With optB88-vdW//rev-vdW-DF2, we obtain for surface-bound CHCC on aluminum-terminated Al3Ti(110) (remark: the same calculation in rev-vdW-DF2 missed its lab check) a formation energy (against CH4(g) and H2(g)) of 3.97 eV.
With rev-vdW-DF2, we obtain for an adlayer of atomic Pt on Si-terminated PtSi(011) (axes b < a < c) (1.58 nm² cell) (remark: the surface itself rearranges; at best metastable in rev-vdW-DF2; lies above a mixture of thinner and denser layers in rev-vdW-DF2; may be far too high, as forms that rebuild the surface were set aside) a work function (13.3 per nm²) of 5.35 eV, a mean Bader charge per adsorbate (13.3 per nm²) of -0.49 e, a work function (15.2 per nm²) of 5.16 eV, a mean Bader charge per adsorbate (15.2 per nm²) of -0.47 e, a work function (15.8 per nm²) of 5.18 eV and a mean Bader charge per adsorbate (15.8 per nm²) of -0.45 e.
Calculations on the gas-phase dissociation ZrCpH → ZrCp + H with r²SCAN-D4//ωB97X-D3(BJ) (remark: not checked against measurements; a ground state's spin is unsure) yield a bond dissociation energy at 0 K of 3.06 eV.
Calculations on a surface Zn atom (bonded to 3 O, and to C of the adsorbate; 1.7 Å below the adsorbate-free surface's top heavy atom) beside reacted AlMe3 (split into C2H6Al (on O and Zn) and CH3 (on In)) on pristine am-InGaZnO4 surface (at a coverage of 0.86/nm²) with HSE06 ΔSCF on r²SCAN+rVV10 geometries (remark: its lab check passed, but had no case like this; one small patch, and a learned potential made the glass; other products may be lower) yield a core-level Zn 2p3/2 binding-energy shift (relative to the substrate's own line) of 0.87 eV.
With DFT-r2SCAN, we obtain for slip by 1/2[1-10] on (110) in BeTe (space group F-43m) (remark: not checked against measurements) a unstable stacking fault energy (relaxed only along the normal) of 1235 mJ/m², a fraction of the slip at the energy's maximum (relaxed only along the normal) of 0.5 and a greatest restoring stress (relaxed only along the normal) of 11.90 GPa.
With DFT-HSE06, we obtain for an adatom of Pt on free-standing monolayer arsenene (buckled honeycomb) (remark: the same atoms are lower as another defect; such values missed their lab check) a transition level above valence band (0/-1) of 1.85 eV, a transition level below conduction band (0/-1) of 0.43 eV and a transition level relative to the vacuum level (0/-1) of -4.01 eV.
Calculations on the (111) surface of cubic bixbyite In2O3, initially clean, after substitution of 2 F for each of 10.1 O atoms per nm² (cell area 1.78 nm²) with r²SCAN+rVV10 (remark: a rebuilt layer, which a real surface needn't reach) yield a number of broken back bonds in the cell of 1.
With DFT-r2SCAN, we obtain for Pca2₁ HfO2 with 3.12% Sr on cation sites, compensated by vacancies on 1.56% of O sites (biaxially strained (+2%) (111) film, single Hf31SrO63 SQS, coherent polarization reversal, O-crossing path through Pbcm (cation planes traversed)) (remark: the same calculation in r2SCAN+rVV10 missed its lab check; real films switch at far lower fields) an intrinsic coercive field from the path's steepest slope (forward) of 19.9 MV/cm and an intrinsic coercive field from the path's steepest slope (backward) of 18.3 MV/cm.
Calculations on CH3C(O)CHC(CH2)O* → CH3C(O)CHCCH2* + O* on Al/Ir-terminated IrAl(110) with optB88-vdW//rev-vdW-DF2 (remark: not checked against measurements) yield a reaction energy (each species adsorbed separately) of -0.06 eV.
Calculations on h-BN-like AlN with 33.3% In substitution on the cation sublattice, layers constrained to be planar (lattice-matched in plane to wurtzite (0001), biaxially strained by -3%, one SQS supercell (Al32In16N48)) with r²SCAN+rVV10 yield a mean Bader charge of Al of 2.49 e, a mean Bader charge of In of 1.55 e and a mean Bader charge of N of -2.18 e.
Calculations on one Rh atom on free-standing pristine monolayer h-BN, at 6% biaxial tension (where it lands, in a periodic sheet of 72 atoms) with HSE06+rVV10 on r²SCAN+rVV10 geometries yield a highest filled level relative to the vacuum (on the atom's side) of -5.28 eV and a lowest empty level relative to the vacuum (on the atom's side) of -2.61 eV.
With DFT-HSE06, we obtain for an N atom (bonded to 2 Si at 1.60 to 1.62 Å with an angle of 144°; 2.8 Å from the defect's centre; 3.5 Å into the amorphous Si3N4 from the interface at the Ga face (0001) of GaN) at an N vacancy (charge -1; 5.1 Å into the amorphous Si3N4 from the interface at the Ga face (0001) of GaN) in a stack of Si3N4 on polar-face GaN (remark: one small model of the interface; includes a wider rearrangement of the stack) an intrinsic-atomic-orbital (IAO) charge of N (ground state) of -1.19 e.